Calculated properties

Q: What does rVV10 give for Br substituting for Se (site 1 of 4) in TaSe2 (space group P-6m2) (1 in 24)?
A: The D(E) averaged from about 0.4 eV below to about 0.4 eV above EF is 0.664 states/eV per atom.

Q: What does r²SCAN give for YPt3Ni2 (space group P6/mmm, hexagonal)?
A: The a is 5.273 Å and the c-axis length is 4.035 Å.

Q: What does LDA give for a (110)-oriented surface of Ba4Mg3Ag (space group P4/mmm, tetragonal) (14.8 Å thick film)?
A: The D(E) averaged from about 0.2 eV below to about 0.2 eV above EF is 0.853 states/eV per atom.

Task: estimate the LDA result for a (010)-oriented surface of TiRu3Al2 (space group Cmmm, orthorhombic) (12.7 Å thick film).
Answer: E_vac − EF 4.95 eV

Q: What does optPBE-vdW give for a (100)-oriented surface of ZrNb2VN4 (space group Imm2, orthorhombic) (7.4 Å thick film)?
A: The D(E) averaged from about 0.2 eV below to about 0.2 eV above EF is 0.654 states/eV per atom.

Task: estimate the GGA-PBEsol result for Mg2Cd2S2TeSe (space group Pm).
Answer: hole effective mass mh* harmonically averaged over directions 0.442 m_0, G_VRH 14.91 GPa, Hill-averaged Young's modulus 40.75 GPa, Γ-point frequency of the computational cell's topmost phonon branch 359.3 cm-1, alloy formation enthalpy from the Pmc21 parent compounds MgCdSSe and MgCdSTe 7.807 meV atom⁻¹ and ν (Hill average) 0.366

Task: estimate the GGA-PBEsol result for a (110)-oriented surface of L21 TmAg2In (9.7 Å thick film).
Answer: surface energy per unit area 0.95 J/m2

Task: estimate the HSE result for Sc2RhGeSi (space group C2/m) (remark: doubtful: it includes the strain energy of another functional's geometry).
Answer: ΔEf -1.15 eV/atom